According to r2SCAN on HSE06 geometries, B on Al's site next to Ca on Al's site in wurtzite AlN in P63mc (charge 0, spin 1/2, about Cs symmetry, nucleus: N with 3 Al at 1.91 to 1.92 Å, with the most spin) has a quadrupole coupling eQVzz/h of ¹⁴N of 5.44 MHz and a net spin on the atom (in its Voronoi cell) of 0.793 electrons.